Calculations on MgHf6Rh5 (space group Immm) with DFT (r2SCAN) yield a g(E_F) of 0.57 per eV per atom.
With DFT (r2SCAN), we obtain for BaCaAg2 (space group P4/mmm) a g(E_F) of 0.68 per eV per atom.
Calculations on MgOSc3 (space group Cmcm, No. 63) with DFT (r2SCAN) yield a g(E_F) of 0.65 per eV per atom.
Calculations on Al3PdSr2 (space group P63/mmc, No. 194) with DFT (r2SCAN) yield a g(E_F) of 0.41 per eV per atom.